First-principles data

rev-vdW-DF2 predicts that SiF$_{2}$ on Si-terminated TaSi$_{2}$(10$\bar{1}$2) has a shortest bond from adsorbate Si to surface Ta of 2.50 Å, a shortest bond from adsorbate Si to surface Si of 2.67 Å and a F-Si bond length within the adsorbate of 1.61 Å.